## rutile HfO₂
PBE0 results
bulk elastic modulus: 227 GPa
measured: HfO2 (PbCl2 type, Pnma): bulk modulus 340 GPa

## Y3In3Se2S4 (P1)
DFT-r2SCAN results
remark: doubtful: this method may have relaxed the cell to another structure than the given one
bulk elastic modulus: 19 GPa

## Mg2Ni3As (P63/mmc)
PET-OMat-S (machine-learned potential) results
bulk elastic modulus: 113 GPa

## K4Bi3SbS4Se4 (Cm)
PET-MAD-S 1.6 (machine-learned potential) results
bulk elastic modulus: 26 GPa

## Al₂Ga₃NP₄ (C2, no. 5)
MACE-MPA-0+D3(BJ) (machine-learned potential) results
bulk elastic modulus: 100 GPa

## CsAuClF2 (C2/m)
PET-MAD-S 1.6 (machine-learned potential) results
bulk elastic modulus: 12 GPa

## rubidium sodium rhenium oxide (RbNa₂ReO₄) (I-4, no. 82)
MACE-MPA-0 (machine-learned potential) results
bulk elastic modulus: 37 GPa

## Hf2Ni3CuAl2 (P3m1)
DFT-PBEsol results
bulk elastic modulus: 163 GPa

## Mg-Ag-Cu compound MgAg₂Cu (I-4m2, no. 119)
PET-OMat-S (machine-learned potential) results
bulk elastic modulus: 82 GPa

## Se₃Te₅Zr₄ (Pm, no. 6)
rVV10 results
bulk elastic modulus: 30 GPa

## zirconium tin selenide (ZrSnSe₄) (Pmn2₁, no. 31)
rVV10 results
bulk elastic modulus: 34 GPa

## Fe-Pd-Ni compound Fe₄Pd₄Ni (I4/mmm, no. 139)
DFT-PBEsol results
bulk elastic modulus: 196 GPa

## tantalum titanium carbide (TaTi₄C₅) (I4/m, no. 87)
DFT-PBEsol results
bulk elastic modulus: 284 GPa

## silver bromide (Ag₃Br₅) (C2/m, no. 12)
PET-OMat-S (machine-learned potential) results
bulk elastic modulus: 11 GPa

## Zr-Ir-Co compound Zr₂IrCo (Cmcm, no. 63)
MACE-MPA-0 (machine-learned potential) results
bulk elastic modulus: 143 GPa

## GeNiRuSi (P2₁, no. 4)
SevenNet-0 (machine-learned potential) results
bulk elastic modulus: 119 GPa

## La-Rh-In-Sn compound La₃RhIn₃Sn₂ (P-62m, no. 189)
PET-OMat-S (machine-learned potential) results
bulk elastic modulus: 60 GPa

## HgS₄SeZn₄ (Imm2, no. 44)
PET-OMat-S (machine-learned potential) results
bulk elastic modulus: 61 GPa

## Al₃Cu₂NiSc₂Zr (Amm2, no. 38)
DFT-PBEsol results
bulk elastic modulus: 119 GPa

## CGe₂Si₉Sn₂ (Cm, no. 8)
DFT-PBEsol results
bulk elastic modulus: 83 GPa

## AsInMg₂N₄ (Pmn2₁, no. 31)
PET-OMat-S (machine-learned potential) results
bulk elastic modulus: 126 GPa

## AsAt₃P₂Sr₆ (C2/m, no. 12)
DFT-r2SCAN results
bulk elastic modulus: 30 GPa

## Gd-Pd-Ga compound GdPd₂Ga₃ (P6/mmm, no. 191)
DFT-r2SCAN results
bulk elastic modulus: 122 GPa

## Pt8Ag (P-31m)
EAM (force field) results
bulk elastic modulus: 273 GPa

## Ca-Pd-In-Sn compound CaPd₄In₂Sn (R-3m, no. 166)
PET-OMat-S (machine-learned potential) results
bulk elastic modulus: 88 GPa

## Li₃O₄P (I-42m, no. 121)
MACE-MPA-0 (machine-learned potential) results
bulk elastic modulus: 69 GPa

## palladium boride (Pd₃B₂) (R-3c, no. 167)
DFT-PBEsol results
bulk elastic modulus: 204 GPa

## AgAuCu4I4Br4 (Imm2)
GFN1-xTB (tight binding) results
bulk elastic modulus: 23 GPa

## scandium zirconium phosphide (ScZr₂P) (Cmcm, no. 63)
DFT-PBEsol results
bulk elastic modulus: 108 GPa

## strontium tin zinc antimonide (SrSnZnSb₂) (Cmc2₁, no. 36)
MACE-MPA-0 (machine-learned potential) results
bulk elastic modulus: 37 GPa

## Ba3Ag7In2 (R-3m)
DFT-r2SCAN results
bulk elastic modulus: 39 GPa

## Sr2GaSbP (P21/m)
DFT-PBEsol results
bulk elastic modulus: 26 GPa